Computed values

formula & space group & method & result \\
\hline
ZnIr2S4 & Fd-3m & HSE06 hybrid DFT & calculated direct gap Eg^dir 2.13 eV \\
lithium metasilicate & Aem2 & GGA-PBEsol & total magnetic moment per atom 0.00 μB/atom \\